Formula & System & Method & Remark & Result \\
\hline
monoclinic Ga2O3 & F on the O site neighboring Al on the Ga site (F_O–Al_Ga), charge +1, on the Ga site with 6 O at 1.94 to 2.07 Å and the O site with 3 Ga at 1.84 to 1.94 Å, atom: Ga with 3 O at 1.80 to 1.82 Å and 1 F at 1.95 Å, 2.0 Å from the defect & r2SCAN ΔSCF & such values missed their lab check, which had only other elements & Ga 2p core-level shift relative to the same site in the perfect crystal 1.04 eV; Ga 2p core-level shift with respect to the site-averaged pristine bulk value 1.09 eV; initial-state contribution to the Ga 2p core-level shift relative to the same site in the perfect crystal 0.96 eV; final-state contribution to the Ga 2p core-level shift relative to the same site in the perfect crystal 0.08 eV \\
a-InGaZnO4 model prepared by cooling at 3 K/ps & Ga atom (neighbours O at 1.79, 1.83 and 1.89 Å; H at 1.58 Å; nearest metal Zn at 2.90 Å; 1.58 Å from the defect) at interstitial H (charge -1; as H on metal; nearest metals Ga at 1.6 Å, Zn at 2.0 Å, Ga at 2.7 Å, Ga at 2.8 Å and Zn at 3.0 Å) & HSE06 ΔSCF on r2SCAN geometries & not checked against measurements; a learned potential made the glass; usually not the lowest form at this charge; without the cell's charged background, about 0.2 eV higher per unit of positive charge & Ga 2p binding energy relative to the average for gallium in the defect-free film -0.20 eV \\